[r2SCAN] Co3Cu5C (space group P-3m1): formation energy = 0.11 eV per atom
[r²SCAN+rVV10] CsRbIn2Te4 (space group P4/nbm, No. 125): formation energy = -0.91 eV per atom
[r2SCAN] ScTiN (space group Cmmm, No. 65), (310) surface plane: surface energy σ = 1.91 J m-2
[r2SCAN] Sr2RhTaO6 (space group P21/c, No. 14): calculated density = 7.36 g/cm³, energy relative to competing phases = -33 meV/atom, cohesive energy = 6.13 eV per atom
[r²SCANh] BaAl2O4 (space group R-3m): computed minimum direct energy gap = 5.30 eV, calculated density = 3.97 g/cm³, energy relative to competing phases = 88 meV/atom; vs expt.: BaAl2O4 (P63): band gap 5.8 eV (approximate), density 3.99 g/cm³
[r2SCAN] YHf2N2 (space group R-3m, No. 166), neutral N-site vacancy, nitrogen-rich environment: E_form = 4.50 eV
[r2SCAN] Ca2Pd3Ag14 (space group R-3m, No. 166), (01-11) surface plane: surface energy σ = 0.98 J m-2
[HSEsol] Zn15Ti16RuO48 (space group R3, No. 146): atomic volume = 10.0 Å³ per atom
[r2SCAN] Gd2Bi4O9 (space group Ibam, No. 72): atomic volume = 17.2 Å³ per atom
[r2SCAN] Cu3As (space group P63/mmc, No. 194), (30-31) surface plane: work function = 4.73 eV
[r2SCAN] La2Pt5Bi3 (space group Ibam, No. 72), (011) surface plane: surface energy σ = 0.58 J m-2
[r2SCAN] MnCo (space group P4/mmm, No. 123): magnetization M = 0.52 μB per atom